DFT results

PBEsol+DMFT gives ScRhCoSi$_2$ (scandium rhodium cobalt silicide) (I$\bar{4}$m2) a largest long-lived d-shell local moment in the paramagnetic state of 0.110 μ_B and an instantaneous d-shell moment (maximum over sites) of 1.380 μ_B. PBEsol+DMFT gives Ba2MoO4 (I4/mmm) a largest long-lived d-shell local moment in the paramagnetic state of 1.017 μ_B, an instantaneous d-shell moment (maximum over sites) of 1.913 μ_B and a QP mass enhancement of 2.210. PBEsol+DMFT predicts that NbO (niobium oxide) (Pm$\bar{3}$m) has a largest long-lived d-shell local moment in the paramagnetic state of 0.108 μ_B and an instantaneous d-shell moment (maximum over sites) of 1.578 μ_B. PBEsol+DMFT predicts that Ni4MnFe3 (I4/mmm) has a largest long-lived d-shell local moment in the paramagnetic state of 2.887 μ_B and an instantaneous d-shell moment (maximum over sites) of 3.224 μ_B. PBEsol+DMFT gives the Fe-Cu-Al-In compound Fe$_2$Cu$_4$AlIn$_7$ (C2) a largest long-lived d-shell local moment in the paramagnetic state of 1.636 μ_B, an instantaneous d-shell moment (maximum over sites) of 2.149 μ_B and a QP mass enhancement of 3.703. PBEsol+DMFT gives Sc$_3$NiGa$_3$Ge$_2$ (scandium nickel gallium germanide) (P31m) a largest long-lived d-shell local moment in the paramagnetic state of 0.081 μ_B and an instantaneous d-shell moment (maximum over sites) of 1.001 μ_B. PBEsol+DMFT predicts that the $\mathrm{S_{P}}$ defect in Ni$_4$CaAsP$_2$ (P4/mmm) (1 in 8) has a largest long-lived d-shell local moment in the paramagnetic state of 0.087 μ_B and an instantaneous d-shell moment (maximum over sites) of 0.981 μ_B. PBEsol+DMFT gives the $\mathrm{Si_{Sb}}$ defect in NiBa$_2$SbO$_6$ (Fm$\bar{3}$m) (1 in 4) a largest long-lived d-shell local moment in the paramagnetic state of 0.494 μ_B and an instantaneous d-shell moment (maximum over sites) of 1.354 μ_B.